DFT results

hexagonal AlSc4N3 (P6_3/mmc), silicon-on-aluminum substitution (Si_Al), 16.7% Si; r2SCAN meta-GGA; lattice parameter along the a axis: 3.195 Å; unit-cell parameter c: 24.70 Å; avg. dopant–NN distance (12 neighbors): 3.082 Å; atomic volume change ΔΩ/Ω_0: -0.670 %
ScIn (P4/mmm), neutral Sc vacancy, 32-atom cell; r2SCAN meta-GGA; DOS within ~0.4 eV of E_F: 0.758 states/eV per atom
NiAs-type TiS, carbon-on-sulfur substitution (C_S), 1 in 18; GGA-PBEsol; DOS within ~0.4 eV of E_F: 0.574 states/eV per atom
HfV3C4 (R-3m), (11-20) surface, 6.0 Å film; GGA-PBEsol; DOS within ~0.2 eV of E_F: 0.504 states/eV per atom
monoclinic Ni5CoRh4(110) surface (C2/m), 10.5 Å film; HSE06 hybrid DFT (remark: doubtful: the run may have ended in a false, metastable or unconverged electronic or spin state); WF: 4.19 eV
tetragonal Cu4Pd4Pt (I4/mmm); r2SCAN+SOC; DOS within ~0.2 eV of E_F: 0.734 states/eV per atom
monoclinic Hf2S3 (C2/m); HSE06 hybrid DFT; DOS within ~0.2 eV of E_F: 0.342 states/eV per atom
orthorhombic AlRuZr (Cmcm); r2SCAN+D3(BJ)-ATM; DOS within ~0.4 eV of E_F: 0.534 states/eV per atom
cubic Sn7Co3 (Im-3m), antimony-on-tin substitution (Sb_Sn) (7-fold site), 1 in 28; PET-OMAD-S (machine-learned potential); energy of substitution: 0.28 eV
BaMgS2, (001) film, about 9 Å thick (on the ordered crystal's own axes), with Ca for the outermost Ba; HSE06 hybrid DFT; ionization energy: 5.63 eV
monoclinic InGeS3 (C2/m), nanosheet, 1 layer; PBEsol+D3(BJ); ionization energy: 5.44 eV
tetragonal Sn8La2Mg (P4/mmm), neutral tin vacancy defect (Vac_Sn) (site 2 of 3), 33-atom cell; BEEF-vdW; DOS within ~0.4 eV of E_F: 0.577 states/eV per atom
triclinic MoOI4 (P1); rev-vdW-DF2; computed band-gap energy: 0.00 eV
rhombohedral ordered Mg0.5Zn0.5Se0.5Te0.5 (R3m), antimony-on-selenium substitution (Sb_Se), 1 in 7; LAK; net magnetic moment of the simulation cell (spin only): 1 Bohr magnetons; largest on-site spin moment: 0.237 Bohr magnetons
monoclinic Sc3Te4(001) surface (C2/m), 18.8 Å film; EV93; DOS within ~0.2 eV of E_F: 0.524 states/eV per atom
Zr2N2Te (P63/mmc); GGA-PBEsol; V/N: 16.3 Å³ per atom